Calculated properties

## ThB12 (space group Fm-3m, #225), 10 GPa
PBEsol results
computed bandgap: 0.0 eV

## Hf2Zr2NbN5 (space group I4/mmm, #139), -2% equibiaxial strain in (110)
PET-OMat-S (machine-learned potential) results
E_strained − E_unstrained: 18.20 meV per atom
average in-plane normal stress (+ tensile, − compressive): -13.04 GPa